At the DFT-PBEsol level, Cd₂MgZnSTe₃ [Cm] shows a conduction-band effective mass of 0.12 mₑ. According to BEEF-vdW, Y₂Ga₃ScN₆ [C2] has a conduction-band effective mass of 0.47 mₑ. According to DFT-PBEsol, Cs3RbOBr2 [Immm] has a conduction-band effective mass of 0.37 mₑ. At the hybrid DFT (HSE06) level, CsRbPbCd₂Se₄ [Cm] shows a conduction-band effective mass of 0.45 mₑ. According to DFT (r2SCAN), Zr₂Ni₂GaSb [I-42d] (remark: doubtful) has a conduction-band effective mass of 0.64 mₑ. At the r²SCAN+D3(BJ)+SOC level, LiLuSTe [P3m1] shows a conduction-band effective mass of 0.74 mₑ. At the rSCAN level, Pb2Ca2SbBiS [I4mm] shows a conduction-band effective mass of 0.26 mₑ. According to r²SCAN+D3(BJ), AlGaS₂F₂ [Pm] has a conduction-band effective mass of 0.33 mₑ. According to DFT (LDA), Li₂CdSiTe₄ [I-42m] (remark: doubtful) has a conduction-band effective mass of 0.15 mₑ. According to PBEsol+D3(BJ), SrBeAsH [P3m1] has a conduction-band effective mass of 0.64 mₑ. At the GAM level, Ga₂Al₃As₃Sb₂ [I-4m2] shows a conduction-band effective mass of 0.07 mₑ. At the r²SCAN+D3(BJ) level, HBiSe₂O₆ [Cmc2₁] (remark: doubtful: this method may have relaxed the cell to another structure than the given one) shows a conduction-band effective mass of 2.03 mₑ. According to r²SCAN+D4, a two-dimensional (2D) nanosheet of GaCl [C2/m] (4 ML) has a conduction-band effective mass of 0.50 mₑ. At the rev-vdW-DF2 level, PdGeS₂Te [C2/m] shows a conduction-band effective mass of 0.64 mₑ. At the TASK level, Ag₃ICl₂Br₆ [C2/m] shows a conduction-band effective mass of 0.29 mₑ. At the r²SCAN+D3(BJ) level, WMoSSe₃ [Pm] (remark: doubtful) shows a conduction-band effective mass of 0.65 mₑ.